DFT results

r2SCAN predicts that Cd4Te3Se (space group Amm2) has a density of 5.358 g/cm3, a mean nearest-neighbor separation of 2.750 Å, a unit-cell parameter a of 4.596 Å, a cell parameter along the b axis of 11.23 Å, a unit-cell parameter c of 10.94 Å and a ⟨d⟩ from the Cd site to its 4 NNs of 2.801 Å.
HSE06 predicts that Rb2PdCl2FBr (space group Amm2) has a density of 3.404 g/cm3, a mean nearest-neighbor separation of 2.446 Å, a unit-cell parameter a of 4.224 Å, a cell parameter along the b axis of 9.841 Å, a unit-cell parameter c of 10.49 Å and a mean nearest-neighbor distance d_NN(F) of 2.031 Å.
r2SCAN gives Cu2Ta3 (space group P-3m1) a density of 13.41 g/cm3, a mean nearest-neighbor separation of 2.599 Å, a unit-cell parameter a of 4.258 Å, a unit-cell parameter c of 5.284 Å and a mean radius of the first coordination shell around the tantalum site of 2.790 Å.
r2SCAN predicts that CaYPd4Al2 (space group P-6m2) has a density of 6.621 g/cm3, a mean nearest-neighbor separation of 2.691 Å, a unit-cell parameter a of 4.330 Å, a unit-cell parameter c of 9.400 Å and a ⟨d⟩ from the Ca site to its 8 NNs of 3.061 Å.
r2SCAN gives La6N4SO (space group C2/m) a density of 6.659 g/cm3, a mean nearest-neighbor separation of 2.608 Å, a unit-cell parameter a of 19.93 Å, a cell parameter along the b axis of 3.775 Å, a unit-cell parameter c of 6.565 Å and a cell angle beta (conventional cell) of 108.8 deg.
r2SCAN gives Na2ZnSnSeTe3 (space group Cm) a density of 4.230 g/cm3, a mean nearest-neighbor separation of 2.660 Å, a unit-cell parameter a of 8.523 Å, a cell parameter along the b axis of 8.747 Å, a unit-cell parameter c of 8.347 Å and a cell angle beta (conventional cell) of 119.2 deg.
PBEsol predicts that BaSbO3 (space group P-1) has a density of 6.758 g/cm3, a mean nearest-neighbor separation of 2.182 Å, a unit-cell parameter a of 5.962 Å, a cell parameter along the b axis of 5.966 Å, a unit-cell parameter c of 5.976 Å and an average distance from Sb to its 6 nearest neighbors of 2.127 Å.
r2SCAN predicts that Ir5GaAl4 (space group P4/mmm) has a density of 14.02 g/cm3, a mean nearest-neighbor separation of 2.596 Å, a unit-cell parameter a of 3.003 Å, a unit-cell parameter c of 14.96 Å and a ⟨d⟩ from the Ga site to its 14 NNs of 2.779 Å.
r²SCAN+rVV10 gives TiSTe (space group P3m1) a density of 4.807 g/cm3, a mean nearest-neighbor separation of 2.531 Å, a unit-cell parameter a of 3.593 Å, a unit-cell parameter c of 12.82 Å and a ⟨d⟩ from the Ti site to its 3 NNs of 2.400 Å.
r2SCAN gives PbCdSTe (space group R3m) a density of 6.057 g/cm3, a mean nearest-neighbor separation of 2.712 Å, a unit-cell parameter a of 4.860 Å, a unit-cell parameter c of 19.27 Å and a ⟨d⟩ from the Pb site to its 4 NNs of 2.870 Å.
r2SCAN gives Ti2Nb2CN3 (space group Amm2) a density of 6.617 g/cm3, a mean nearest-neighbor separation of 2.190 Å, a unit-cell parameter a of 2.783 Å, a cell parameter along the b axis of 5.912 Å, a unit-cell parameter c of 10.24 Å and a ⟨d⟩ from the Ti site to its 6 NNs of 2.192 Å.
PBEsol predicts that Fe3CuNi2Ge2 (space group Fmmm) has a density of 9.021 g/cm3, a mean nearest-neighbor separation of 2.486 Å, a unit-cell parameter a of 6.851 Å, a cell parameter along the b axis of 7.208 Å, a unit-cell parameter c of 7.361 Å and a ⟨d⟩ from the Cu site to its 12 NNs of 2.525 Å.
In the lab, Ca (P63/mmc) shows a = 3.98, c = 6.52 Å (β, hcp). In the lab, Ca (α fcc, Fm-3m) shows a density of 1550 kg/m³, or 1.55 g/cm³ (298 K). r2SCAN predicts that hcp calcium has a density of 1.530 g/cm3, a mean nearest-neighbor separation of 3.935 Å, a unit-cell parameter a of 3.935 Å, a unit-cell parameter c of 6.489 Å and a smallest separation between any calcium atom and another atom of 3.935 Å.
r2SCAN gives Mn4AlIn3 (space group I4/mmm) a density of 7.084 g/cm3, a mean nearest-neighbor separation of 2.883 Å, a unit-cell parameter a of 5.902 Å, a unit-cell parameter c of 7.958 Å, an average distance from Al to its 12 nearest neighbors of 2.906 Å and an average distance from In to its 12 nearest neighbors of 2.906 Å.
HSE06 predicts that Ir4Sb4TeSe3 (space group R3) has a density of 11.02 g/cm3, a mean nearest-neighbor separation of 2.582 Å, a unit-cell parameter a of 8.873 Å, a unit-cell parameter c of 10.74 Å and a ⟨d⟩ from the Sb site to its 4 NNs of 2.624 Å.
r2SCAN predicts that CaIrCuSi2 (space group I-4m2) has a density of 7.130 g/cm3, a mean nearest-neighbor separation of 2.536 Å, a unit-cell parameter a of 4.057 Å, a unit-cell parameter c of 9.963 Å and a ⟨d⟩ from the Ir site to its 4 NNs of 2.389 Å.
r2SCAN predicts that SrYZn4 (space group Immm) has a density of 5.475 g/cm3, a mean nearest-neighbor separation of 2.755 Å, a unit-cell parameter a of 4.389 Å, a cell parameter along the b axis of 7.769 Å, a unit-cell parameter c of 7.793 Å and a ⟨d⟩ from the Sr site to its 12 NNs of 3.250 Å.
PBEsol predicts that Ba4PdPt3Te4 (space group C2) has a density of 8.610 g/cm3, a mean nearest-neighbor separation of 2.932 Å, a unit-cell parameter a of 6.503 Å, a cell parameter along the b axis of 15.97 Å, a unit-cell parameter c of 6.504 Å and a cell angle beta (conventional cell) of 90.03 deg.
HSE06 gives Sr3La2O5Te (space group P4/mmm) a density of 5.057 g/cm3, a mean nearest-neighbor separation of 2.569 Å, a unit-cell parameter a of 4.537 Å, a unit-cell parameter c of 11.94 Å and a ⟨d⟩ from the La site to its 5 NNs of 2.303 Å.
r2SCAN predicts that Ru3CuAl2 (space group P4/mmm) has a density of 8.914 g/cm3, a mean nearest-neighbor separation of 2.566 Å, a unit-cell parameter a of 2.962 Å, a unit-cell parameter c of 8.936 Å and a mean radius of the first coordination shell around the ruthenium site of 2.650 Å.
r2SCAN predicts that TiNb2Ta2N5 (space group P3m1) has a density of 10.42 g/cm3, a mean nearest-neighbor separation of 2.203 Å, a unit-cell parameter a of 2.937 Å, a unit-cell parameter c of 14.20 Å and a ⟨d⟩ from the Ta site to its 6 NNs of 2.212 Å.
r2SCAN gives Mg3ZnZr4Rh4 (space group I4mm) a density of 7.210 g/cm3, a mean nearest-neighbor separation of 2.753 Å, a unit-cell parameter a of 4.625 Å, a unit-cell parameter c of 19.70 Å, an average distance from Mg to its 14 nearest neighbors of 2.998 Å and an average distance from Zn to its 14 nearest neighbors of 2.986 Å.
r2SCAN predicts that MgZn7S6O2 (space group P3m1) has a density of 4.171 g/cm3, a mean nearest-neighbor separation of 2.122 Å, a unit-cell parameter a of 7.331 Å, a unit-cell parameter c of 6.041 Å, an average distance from O to its 4 nearest neighbors of 2.015 Å and an average distance from S to its 4 nearest neighbors of 2.341 Å.
r2SCAN predicts that ScSeO3Cl (space group P2_1/m) has a density of 3.295 g/cm3, a mean nearest-neighbor separation of 1.903 Å, a unit-cell parameter a of 5.073 Å, a cell parameter along the b axis of 6.612 Å, a unit-cell parameter c of 6.265 Å and a cell angle beta (conventional cell) of 95.97 deg.
HSE06 gives AlSiO3 (space group P-31m) a density of 3.190 g/cm3, a mean nearest-neighbor separation of 1.706 Å, a unit-cell parameter a of 4.708 Å, a unit-cell parameter c of 5.590 Å and a ⟨d⟩ from the Al site to its 6 NNs of 1.892 Å.
r2SCAN gives ZrWN (space group Imma) a density of 11.81 g/cm3, a mean nearest-neighbor separation of 2.197 Å, a unit-cell parameter a of 4.366 Å, a cell parameter along the b axis of 4.513 Å, a unit-cell parameter c of 8.248 Å and a ⟨d⟩ from the Zr site to its 3 NNs of 2.245 Å.
Experimentally, unstrained CdSe (zinc blende, F-43m) has a density of 5.66 g/cm³. r2SCAN predicts that zinc-blende cadmium selenide (-1.2% biaxial strain parallel to (110)) has a density of 5.561 g/cm3, a mean nearest-neighbor separation of 2.645 Å, a minimum distance from Se to its nearest neighbors of 2.645 Å, a maximum distance from Se to its first-shell neighbors of 2.651 Å and a lattice strain Δd/d_0 of the (110) planes of 1.248 %.
r2SCAN gives Sr5Se4Te (space group Immm) a density of 4.542 g/cm3, a mean nearest-neighbor separation of 3.140 Å, a unit-cell parameter a of 4.491 Å, a cell parameter along the b axis of 6.379 Å, a unit-cell parameter c of 22.50 Å and a ⟨d⟩ from the Sr site to its 6 NNs of 3.183 Å.
r2SCAN predicts that Cs2KAg3C6 (space group C2/m) has a density of 3.417 g/cm3, a mean nearest-neighbor separation of 1.940 Å, a unit-cell parameter a of 12.38 Å, a cell parameter along the b axis of 6.591 Å, a unit-cell parameter c of 8.416 Å and a cell angle beta (conventional cell) of 97.44 deg.
PBEsol predicts that RbICl (space group Cm) has a density of 3.180 g/cm3, a mean nearest-neighbor separation of 2.965 Å, a unit-cell parameter a of 23.50 Å, a cell parameter along the b axis of 4.692 Å, a unit-cell parameter c of 4.699 Å and a cell angle beta (conventional cell) of 92.36 deg.
PBEsol gives Mo6RuCu (space group Pm-3) a density of 10.47 g/cm3, a mean nearest-neighbor separation of 2.515 Å, a unit-cell parameter a of 4.897 Å and a ⟨d⟩ from the Ru site to its 12 NNs of 2.739 Å.
r2SCAN gives Mn3ZnC (space group Pm-3m) (-1.2% biaxial strain parallel to (110)) a density of 6.551 g/cm3, a mean nearest-neighbor separation of 2.130 Å, a minimum distance from C to its nearest neighbors of 1.960 Å, a maximum distance from C to its first-shell neighbors of 1.979 Å and a lattice strain Δd/d_0 of the (110) planes of 0.763 %.